Crystal  Symmetry  Case  Method  Result
SrO  Fm-3m  cleavage on the (110) plane, cut between atomic planes 1.82 Å apart, with Sr and O outermost on both sides  r²SCAN  rigid separation energy (at a rigid opening of 0.15 Å) 0.062 J/m²; rigid separation energy (at a rigid opening of 0.3 Å) 0.219 J/m²; rigid separation energy (at a rigid opening of 0.45 Å) 0.433 J/m²; rigid separation energy (at a rigid opening of 0.6 Å) 0.676 J/m²; rigid separation energy (at a rigid opening of 0.68 Å) 0.810 J/m²; rigid separation energy (at a rigid opening of 0.8 Å) 1.010 J/m²
CuAl2  I4/mcm, tetragonal  brittle cleavage parallel to the (101) crystallographic plane, C16, Al termination on both faces, layer spacing 1.20 Å at the cleavage plane  r²SCAN  rigid separation energy (at a rigid opening of 0.15 Å) 0.080 J/m²; rigid separation energy (at a rigid opening of 0.3 Å) 0.262 J/m²; rigid separation energy (at a rigid opening of 0.45 Å) 0.498 J/m²; rigid separation energy (at a rigid opening of 0.55 Å) 0.668 J/m²; rigid separation energy (at a rigid opening of 0.6 Å) 0.753 J/m²; rigid separation energy (at a rigid opening of 0.8 Å) 1.079 J/m²